First-principles data

crystal, method, elastic constant C44 [GPa]
wurtzite InP, MACE-MPA-0 (machine-learned potential), 26.49